First-principles data

According to r2SCAN on HSE06 geometries, the Al_Si–Si_C pair in 4H-silicon carbide (4H polytype, charge 0, spin 1/2, on the quasi-cubic site of C and the quasi-cubic site of Si, about C3v symmetry, nucleus: C with 4 Si at 1.92 to 1.93 Å, 4.9 Å from the atom with the most spin) (remark: in a test radical the isotropic part was over 25% off the all-electron value) has a ¹³C Fermi contact term a of 12.4 MHz and a b(¹³C) (where A∥ = a + 2b) of 0.21 MHz. At the DD-PBE0 on HSE06 geometries level, Tc_C in cubic diamond (carbon) (charge 0, spin 1/2, about D2d symmetry, nucleus: C with 4 C at 1.53 to 1.55 Å, 4.38 Å from the atom with the most spin, mean of 4 alike) shows a ¹³C Fermi contact term a of 1.05 MHz, a b(¹³C) (where A∥ = a + 2b) of 0.23 MHz and a Voronoi spin population of the atom of 0.000 electrons.